Crystal	Symmetry	System	Functional	Result
Al8Mn4Y	No. 139	-	DFT (PBE)	largest spin moment on one atom 1.810 μB
InGaAsSb	R3m	-1% biaxial strain in the (0001) plane	DFT-LDA	volume 27.4 Å³/atom
NbHf2TiO8	No. 65	+2.4% biaxial strain in the (001) plane	WC	largest spin moment on one atom 0.446 μB
La2TiMoN4	P-6m2	-	DFT (PBEsol)	density of states within about 0.2 eV of the Fermi level 0.263 states/eV per atom